Calculated properties

| Compound | Space group | Method | Remark | Result |
|---|---|---|---|---|
| PdCaTe | P63/mmc | r2SCAN meta-GGA | - | bulk-to-shear modulus ratio 2.92; longitudinal wave speed cL 3.84 km/s; shear wave velocity 1.86 km/s; Debye sound velocity vD 2.09 km/s; Debye temperature θD 216 K; κ_min 0.50 W/mK |
| CrPb2CsBr8 | P-1 | r²SCAN+U+rVV10 shifted to the HSE06 gap | - | zero-frequency electronic refractive index 2.08; high-frequency relative permittivity 4.32; n(589 nm) 2.17; Δn(λ → ∞) 0.082; birefringence value (Δn) at λ = 589 nm 0.099; Vd 14 |
| CdBiI | P21/m | HSE06 hybrid DFT | - | calculated minimum direct energy gap 1.36 eV; calculated electronic band gap Eg with SOC included 0.73 eV; calculated smallest same-k valence-to-conduction gap with SOC 0.79 eV |
| NiMgLa2Ca | P4/mmm | r2SCAN meta-GGA | - | volume per atom 31.4 Å³ per atom |
| MnNi2Au | P4/mmm | r²SCAN + spin-orbit coupling | - | anisotropy constant K 0.65 MJ/m³; magnetic anisotropy energy (MAE) 0.071 meV per magnetic atom; μ₀H_K 1.4 T; magnetic hardness parameter √(K/(μ₀M_s²)) 0.77; theoretical maximum energy product 277 kJ/m³; total spin magnetisation (μ₀M_spin) 1.18 T |
| PdAgF5 | Immm | r2SCAN meta-GGA | - | optical dielectric constant (real part, 633 nm) 2.7; imaginary part of the dielectric function at 633 nm 5.9 |
| Rh5La2C3 | P4/mbm | r2SCAN meta-GGA | - | PDOS(EF) of lanthanum 5d orbitals per eV per atom of La 0.37; PDOS(EF) of lanthanum 4f orbitals per eV per atom of La 0.049; PDOS(EF) of rhodium 4d orbitals per eV per atom of Rh 0.76; PDOS(EF) of carbon 2p orbitals per eV per atom of C 0.19 |
| Ga2ZnY2 | C2/m | r2SCAN meta-GGA | - | stiffness coefficient c11 138 GPa; stiffness coefficient c12 50.6 GPa; stiffness coefficient c13 35.2 GPa; stiffness coefficient c22 147 GPa; stiffness coefficient c23 45.8 GPa; stiffness coefficient c33 150 GPa |
| Sc5Rh2 | Ibam | r2SCAN meta-GGA | - | volume per atom 20.1 Å³ per atom |
| GaBeTlCl4 | P21/m | r²SCAN + spin-orbit coupling | - | spin splitting ΔEVB 0.00 meV; valence-band linear Rashba/Dresselhaus spin-splitting coefficient 0.00 eV Å; SOC-induced conduction-band spin splitting 0.00 meV; spin-splitting parameter α of the conduction band 0.00 eV Å |
| HgSr2Li3Sb4 | P-4m2 | r²SCAN+rVV10 | - | calculated VBM–CBM gap 0.00 eV |
| Zn2HfGe2 | Cmcm | r2SCAN meta-GGA | metallic, and in good metals electrons carry most of the heat | bulk-to-shear modulus ratio 2.51; longitudinal wave speed cL 4.29 km/s; shear wave velocity 2.19 km/s; Debye sound velocity vD 2.46 km/s; Debye temperature θD 288 K; κ_min 0.75 W/mK |
| AgCu6VMo5O24 | P1 | r²SCAN+U | - | volume per atom 14.0 Å³ per atom |
| AuPt3LaB | P6/mmm | r2SCAN meta-GGA | - | mean Bader atomic volume of lanthanum 20.1 Å^3; mean Bader atomic volume of platinum 18.9 Å^3; mean Bader atomic volume of gold 20.0 Å^3; mean Bader atomic volume of boron 6.2 Å^3 |
| RhCrLi4O6 | P1 | r²SCAN+U | - | energy above the hull (EAH) 22 meV atom⁻¹; ρ 4.44 g/cm^3 |
| RhLi2Ge2 | R-3m | r2SCAN meta-GGA | - | volume-normalised absorption cross-section of a small spherical particle in water over 400–700 nm 18 μm²/μm³; volume-normalised absorption cross-section of a small spherical particle in water over 700–1350 nm 7.6 μm²/μm³ |
| Cd2As3I | C2/c | r²SCAN+rVV10 | - | B0 45 GPa |
| La6N3S4Cl | Pnma | r2SCAN meta-GGA | - | calculated VBM–CBM gap 1.48 eV |
| CaIrB2O6 | R-3 | r²SCAN shifted to the HSE06 gap | - | calculated absorption onset energy minus bandgap 0.14 eV; direct absorption edge (α = 10 μm⁻¹) 1.94 eV; optical absorption coefficient for vertical transitions at a wavelength of 589 nm 29 per μm; η_max of an ideal 0.5 μm thick solar cell (direct transitions only) 17.2 % |
| Li2CaZrSe4 | P2/m | r2SCAN meta-GGA | - | formation energy per atom -1.69 eV/atom |
| Pd2InGa | P63/mmc | r2SCAN meta-GGA | - | per-atom electron population of the occupied Pd(4d) states 9.3; occupied Pd 4d band centre relative to EF -3.33 eV; per-atom electron population of the occupied In(5s) states 1.1; occupied In 5s band centre relative to EF -5.75 eV; per-atom electron population of the occupied In(5p) states 1.9; occupied In 5p band centre relative to EF -3.17 eV |
| FeTaO4 | Pnc2 | r²SCAN+U | - | modulus of rigidity (G) 87.2 GPa; E 229 GPa; Poisson coefficient 0.32; ρ 7.61 g/cm^3; bulk modulus of elasticity 206 GPa; Ranganathan–Ostoja-Starzewski anisotropy index 0.17 |
| BiI2Cl | C2/m | r²SCAN+rVV10 shifted to the HSE06 gap | - | zero-frequency electronic refractive index 2.39; high-frequency relative permittivity 5.71; n(589 nm) 2.59; Δn(λ → ∞) 0.256; birefringence value (Δn) at λ = 589 nm 0.363; Vd 8.7 |
| Zn5Ir2Sr5 | C2/m | r2SCAN meta-GGA | - | volume per atom 27.1 Å³ per atom |
| Sn2Zn3Rh2 | P63/mmc | r2SCAN meta-GGA | - | B0 125 GPa |
| Ni3Sn2As2 | R-3m | r2SCAN meta-GGA | - | PDOS(EF) of nickel 3d orbitals per eV per atom of Ni 0.79; PDOS(EF) of tin 5s orbitals per eV per atom of Sn 0.11; PDOS(EF) of tin 5p orbitals per eV per atom of Sn 0.27; PDOS(EF) of arsenic 4s orbitals per eV per atom of As 0.011; PDOS(EF) of arsenic 4p orbitals per eV per atom of As 0.52 |
| MgSr4Ba | P4/mmm | r2SCAN meta-GGA | - | optical dielectric constant (real part, 633 nm) -7.1; imaginary part of the dielectric function at 633 nm 7.3 |
| Ru5WSc4 | P4/mmm | r2SCAN meta-GGA | - | Im ε_inter at ħω = 3 eV 18; Im ε_inter at ħω = 5 eV 14 |
| Ni2Ag3F7 | I4/mmm | r²SCAN+U | - | bulk-to-shear modulus ratio 4.74; longitudinal wave speed cL 4.34 km/s; shear wave velocity 1.76 km/s; Debye sound velocity vD 2.00 km/s; Debye temperature θD 253 K; κ_min 0.79 W/mK |
| SrMg5Cu2 | Immm | r2SCAN meta-GGA | - | volume per atom 22.6 Å³ per atom |
| C16H17N5O2 | Cc | r²SCAN+rVV10 | - | calculated VBM–CBM gap 2.96 eV |
| Mn3Pd3Au2 | Cmmm | r2SCAN meta-GGA | - | mean Bader atomic volume of manganese 11.3 Å^3; mean Bader atomic volume of palladium 16.9 Å^3; mean Bader atomic volume of gold 19.6 Å^3 |